* transition state of the gas-phase silylation Rh(hfac)(CO)2 + Si2H6 → Rh(SiH3)(CO)2 + SiH3OC(CF3)(CHC(CF3)(O)), singlet path, step 2 of 2; hfac: hexafluoroacetylacetonate: ωB97X-D3(BJ) abs(ν_imag) 158 cm-1, d(Rh–Si) of the additional bond between the reactants 2.41 angstrom, Mayer bond index of the additional Rh–Si bond joining the two reactants 0.65, Hirshfeld charge of the first reactant fragment 0.07 e
* decomposition of surface-bound MoO₂Br₂ to surface-bound MoOBr₂ and O on Mo(110) already carrying 10.7 O adatoms per nm², surface cell area 1.12 nm²: RPBE//rev-vdW-DF2 (remark: the layer has a lower arrangement that the search missed; the saddle has no imaginary mode on a rigid slab; the layer rearranges into a higher form than its reference, and a lower one may exist; an earlier saddle may be higher) transition-state energy referenced to the vapor-phase reactant 0.10 eV, transition-state energy relative to that on the clean surface, both referenced to the gas phase 3.08 eV
* free-standing (112) slab of tetragonal (P42/nmc) ZrO₂ with 8 cation layers, (a, b, c) = (3.6, 3.6, 5.2) Å for indexing, bare slab in a (1 × 2) simulation cell: PBEsol on r²SCAN+rVV10 geometries (remark: not checked against measurements) ΔE_bulk of the parent phase relative to the m-phase (P21/c) 78.7 meV per cation
* germanium-doped ZrO₂, monoclinic P21/c polymorph, 6.25% cation-site doping, in-plane cell vectors of the polar phase's (001) plane scaled by -3% biaxial strain, own orientation of lowest energy, one special quasi-random Zr₃₀Ge₂O₆₄ cell: PBEsol (remark: not checked against measurements) short lattice constant of the pseudocubic cell 4.882 angstrom, intermediate-length cell edge in the pseudocubic setting 5.121 angstrom, longest pseudocubic lattice constant 5.417 angstrom
* gas-phase dissociative ionization e⁻ + GeMe3(SiMe3) → GeMe2(SiMe3) + CH3⁺ + 2 e⁻: B2GP-PLYP-D3(BJ)//ωB97X-D3(BJ) (remark: not checked against measurements) thermochemical threshold Eth(0 K) 13.00 eV
* polar orthorhombic hafnium oxide [Pca2₁], Hᵢ defect: HSE06 (remark: a lower state may be missing; the host's gap may be too narrow) charge-state transition level (+/−) referenced to the VBM 4.05 eV, charge-state transition level (+/−) under the CBM 2.03 eV
* a 6-atom Ir cluster on β-Si3N4(10-10) with 4.5 NH2 and 4.5 NH per nm², lowest form found, unreacted with the surface: r²SCAN+rVV10 (remark: this method missed its lab check; may include a change of the surface itself; an atom lies within the surface) ΔE per atom relative to bulk metal 2.80 eV, per-atom atomisation energy of the adsorbed cluster into gas-phase atoms, leaving the clean slab 4.78 eV
* [Pb(C₂H₆O₇P₂)(H₂O)₃] species in an aqueous medium, roughly square pyramidal, singlet, ligand bound by 2 phosphoryl O, protonated at alcohol O and phosphoryl O ×2; ligand, in any protonation state: 1-hydroxyethane-1,1-diphosphonate: B3LYP-D4/C-PCM with no outer waters shortest bond length from Pb to the ligand's phosphoryl O 2.440 Å, longest bond length from Pb to the ligand's phosphoryl O 2.497 Å, shortest Pb–Ow bond distance 2.617 angstrom, longest Pb–water bond distance 2.726 angstrom
* pristine CoSi₂(111) terminated by a complete Si–Co–Si triple layer, C atom (bonded to 3 H and C) of intact adsorbed BuSH, coverage 0.91 × 10¹⁴ cm⁻²: r²SCAN+rVV10 C-H bond distance 1.09 angstrom, r(C-C) 1.52 angstrom, vertical position with respect to the top non-H surface atom prior to adsorption 4.2 angstrom
* gaseous SiH3(StBu): PBE0-D3(BJ) Si-H bond length (central atom to ligand) 1.483 angstrom, Si-S bond length (central atom to ligand) 2.125 angstrom, central Si atomic charge from intrinsic atomic orbitals 0.55 e, net atomic charge of the central silicon atom by Bader partitioning 2.68 e
* gas-phase ion-pair dissociation e⁻ + SiClBr₃ → SiBr₃⁺ + Cl⁻ + e⁻: B2GP-PLYP-D3(BJ)//ωB97X-D3(BJ) (remark: not checked against measurements) thermochemical threshold Eth(0 K) 8.48 eV
* amorphous Al₂O₃ surface with an OH density of 7.2 nm⁻², reaction O-H* + MoO2Br2 → O-MoO2Br* + HBr at a full inhibitor layer of aniline (bound by aniline + OH* → C6H6N* + H2O; 4.5 per nm²), less one molecule per cell,, 1.11 nm² supercell: r²SCAN+rVV10 (remark: not checked against measurements; one patch of a glass that a learned potential made; the slab has a lower form) reaction energy from the separated reactants to the separated products 0.68 eV
* hydroxylated (101) face of α-cristobalite SiO₂ with 4.9 OH nm⁻² present as single silanols, band of the Hf-O stretch of O bonded to C and Hf (2 modes per cell) at the reacting site after the step O-H* + Hf(OMe)4 → O-Hf(OMe)3* + MeOH, cell area 1.6 nm²: r²SCAN+rVV10 (remark: not checked against measurements; the product may have lower forms; less sure, as it couples to atoms that were held) surface-normal component of the infrared intensity per cell 28 km/mol
* reaction IrO(cod)* → Ir(cod)* + O* on Ir(111), cod: 1,5-cyclooctadiene: harmonic transition-state theory on optB88-vdW//rev-vdW-DF2 (remark: the same calculation in rev-vdW-DF2 missed its lab check on barriers) log10 of the rate constant of the forward reaction in s⁻¹ at 200 °C 12.5, log10 of the rate constant of the forward reaction in s⁻¹ at 300 °C 12.6, log10 of the rate constant of the forward reaction in s⁻¹ at 400 °C 12.7, log10 of the reverse rate constant in s⁻¹ at 300 °C, per site at unit coverages 9.7
* the gas-phase reaction CH3CH(CH3)NHCCH → CH3CHNHCCH + CH3: RPBE//PBE0-D3(BJ) (remark: not checked against measurements) enthalpy change for the reaction at 298 K 297.3 kJ/mol
* cubic indium oxide, P_O defect, spin magnetic moments of 1 and 0 μB in charge states +2 and +1, respectively: DD-r²SCAN (remark: it has rearranged away from the named sites; one charge is never the lowest (negative U); such barriers missed their lab check, and real ones can be far lower) classical electron-capture energy barrier from the crossing of the configuration-coordinate curves, initial charge +2 0.08 eV, Eb (Marcus), electron capture, q = +2 0.10 eV
* Si0.5Ge0.5(100)-(2×1), with one H on each dimer atom, reaction Ge-H* + AsH3 → Ge-AsH2* + H2, 1.22 nm² cell, gas at 10 Pa: transition-state theory on optB88-vdW//r²SCAN+rVV10 (remark: r2SCAN+rVV10 missed its lab check on sticking probabilities; one random arrangement of the alloy; with estimated vibrations) Arrhenius Ea of the reaction from the adsorbed state at 250 °C 1.63 eV, log10 of the rate constant from the adsorbed state in s⁻¹ at 250 °C -3.6, base-10 logarithm of the reverse rate coefficient in s⁻¹ at 250 °C -5.2, log10 of the reactive sticking coefficient at 250 °C -16.4
* H interstitial in amorphous InGaZnO₄ (cooling rate 3 K/ps), averaged over sites: HSE06 (relaxed in HSE06) + transition-state theory with r²SCAN prefactors (remark: a learned potential made the glass; not checked against measurements; only 11 of 32 sites gave a value; in r2SCAN it would probably ionise first at some sites; a larger cell would probably lower r2SCAN's barrier at most sites) log10 hopping rate [s⁻¹], metal-bound H to OH, lowest-Ea hop, charge state -1, 100 °C -1.4, log10 hopping rate [s⁻¹], metal-bound H to OH, lowest-Ea hop, charge state -1, 250 °C 2.8, log10 hopping rate [s⁻¹], metal-bound H to OH, lowest-Ea hop, charge state -1, 400 °C 5.2
* regular O atom near the a-Al₂O₃/a-InGaZnO₄ interface, 0.6 Å into the amorphous Al2O3 from interface 1, total charge +1, reaction: O-H → H on another O, sought towards the channel's middle: HSE06 + transition-state theory with a kT/h prefactor (remark: one path at one site in one model; not checked against measurements) common logarithm of the forward rate coefficient in s⁻¹, with zero-point correction, at 125 °C 8.1, common logarithm of the forward rate coefficient in s⁻¹, with zero-point correction, at 400 °C 10.3, log10 kr (s⁻¹, ZPE-corrected, T = 125 °C) -6.4, log10 kr (s⁻¹, ZPE-corrected, T = 400 °C) 1.7
* undercoordinated In with one dangling bond, two bonds to As and one to O near the interface of HfO₂-capped, In-terminated InAs(001), 0.3 Å into the InAs from interface 1, the upper cation-terminated (001) face of InAs against HfO2, total charge 0, reaction: In• + H2 → In-H + H: HISS (remark: one path at one site in one model; the released atom ends up bonded, not free; not checked against measurements) ETS − EIS 1.48 eV, reverse activation energy 0.36 eV, reaction energy, ΔE 1.12 eV
* SrPtAs [P63/mmc], r2SCAN structure: PBEsol + Boltzmann transport with a constant relaxation time (remark: the same calculation in r2SCAN missed its lab check on Hall coefficients for a constant mean free path; so anisotropic that a polycrystal's value can lie far from the mean) weak-field ordinary Hall coefficient at 295 K with the magnetic field along the a axis 2.48 ×10⁻¹⁰ m³/C, low-field ordinary RH (295 K, H ∥ c) 5.17 ×10⁻¹⁰ m³/C, ordinary Hall effect (OHE) coefficient averaged over orientations at 295 K (weak field, negative for electrons) 3.38 ×10⁻¹⁰ m³/C
* the gas-phase reaction MoCpMe(CO)3 + NH3 → MoCp(NH2)(CO)3 + CH4: PBE0-D3(BJ) (remark: not checked against measurements) ΔH(298 K) of reaction -3.3 kJ/mol, entropy of reaction at 298 K and 1 bar -7 J/(mol K)
* zincite (zinc oxide), Mn_Zn defect, ground-state configuration in each charge state: HSE06 (remark: not checked against measurements) change in defect formation energy at -1.5% volumetric strain under hydrostatic deformation, charge state 0 39 meV, change in defect formation energy at +1.5% volumetric strain under hydrostatic deformation, charge state 0 -38 meV, formation energy at -2% (001) biaxial strain relative to the unstrained crystal, q = 0 52 meV, formation energy at +2% (001) biaxial strain relative to the unstrained crystal, q = 0 -65 meV, ΔE_form (-1% strain, uniaxial stress ∥ [100], q = 0, most stable orientation) 8 meV, ΔE_form (+1% strain, uniaxial stress ∥ [100], q = 0, most stable orientation) -9 meV
* cyclo[CH2CH2CH2CH2CH] adsorbed on Rh(211): r²SCAN+rVV10//rev-vdW-DF2 (remark: the same calculation in rev-vdW-DF2 missed its lab check; the slab's lower magnetic state isn't used) ΔE_form (ref. CH₄(g) and H₂(g)) 3.14 eV
* W(CO)₆ on a free-standing graphene monolayer, undissociated, 0.77 molecules/nm²: r²SCAN+rVV10 adsorption-induced deformation energy of the surface 0.00 eV, adsorbate contribution to the deformation energy 0.01 eV, interaction energy of the deformed adsorbate and surface -0.42 eV, nonlocal dispersion contribution to the adsorption energy -0.31 eV
* free-standing (01-11) film of 6 cation layers cut from hexagonal (P-3m1) La2O3, indexed on a 3.9 × 3.9 × 6.1 Å cell, 2×1 cell, with 3 × (O replaced by NH) on each face per 55 Å² cell: r²SCAN+rVV10 (remark: not checked against measurements) effective coordination number (ECN) in cation layer 1 from the surface, top and bottom averaged 5.2, effective coordination number (ECN) in cation layer 2 from the surface, top and bottom averaged 6.0, effective coordination number (ECN) in cation layer 3 from the surface, top and bottom averaged 5.9
* the sublimation 1/2 Zr2(C6H15NSi)2(NMe2)4(s) → ZrC10H27N3Si(g) (C6H15NSi has SMILES CC(C)(C)[Si](C)(C)[N-2]), molecular crystal, space group P21/c, 2 formula units per primitive cell: PBE0-D4//rev-vdW-DF2 (remark: the same calculation in rev-vdW-DF2 missed its lab check on differences between like compounds) static sublimation energy without vibrational contributions 299.4 kJ/mol, Δ_subH at 298 K 295.4 kJ/mol
* cobalt monosilicide [P2₁3], free-standing (110) slab, 1.24 nm thick,, 24 atomic planes, top and bottom surfaces Si-terminated, each truncated 0.58 Å outside the adjacent Co/Si plane: RPBE on rescaled r²SCAN geometries (remark: functionals differ widely on its moments) N(EF) 0.601 states/(eV atom)
* ZrGeTe [P4/nmm], relaxed using the r2SCAN functional: HSE06 + Boltzmann transport with a constant relaxation time (remark: the same calculation in r2SCAN missed its lab check on Hall coefficients for a constant mean free path; so anisotropic that a polycrystal's value can lie far from the mean) weak-field ordinary Hall coefficient at 295 K with the magnetic field along the a axis -7.98 ×10⁻¹⁰ m³/C, low-field ordinary RH (295 K, H ∥ c) 2.08 ×10⁻¹⁰ m³/C, ordinary Hall effect (OHE) coefficient averaged over orientations at 295 K (weak field, negative for electrons) -4.63 ×10⁻¹⁰ m³/C
* the gas-phase dissociative electron attachment e⁻ + SiH3(OtBu) → SiH3⁻ + OtBu: PBE0-D3(BJ)//ωB97X-D3(BJ) (remark: not checked against measurements) thermochemical threshold Eth(0 K) 3.15 eV
* Si(100)-(2×1), with one Br on each dimer atom, etch step (*Si)2(*SiBr)SiBr + HBr(g) → (*Si)2SiBr2 + *SiHBr (HBr breaking the Si-Si dimer bond), 1.18 nm² cell: transition-state theory on rev-vdW-DF2//r²SCAN+rVV10 (remark: r2SCAN+rVV10 missed its lab check on barriers) log10 of the rate per empty site in s⁻¹ for gas-phase reactant at 1 Torr crossing the barrier at 25 °C -26.4, log10 of the rate per empty site in s⁻¹ for gas-phase reactant at 1 Torr crossing the barrier at 250 °C -14.0, log10 of the rate per empty site in s⁻¹ for gas-phase reactant at 1 Torr crossing the barrier at 600 °C -7.3, log10 k (k in s⁻¹) at 25 °C, starting from the adsorbed state -19.9, log10 k (k in s⁻¹) at 250 °C, starting from the adsorbed state -6.7
* CHNH₂ adsorbate on Al₃Ta(110), Al-terminated: rev-vdW-DF2 adsorbate net charge from Bader charge analysis -1.36 e, adsorption-induced work function shift Δφ for a surface area of 1.4 nm² per adsorbate -0.41 eV, highest harmonic wavenumber of the adsorbate 3345 cm-1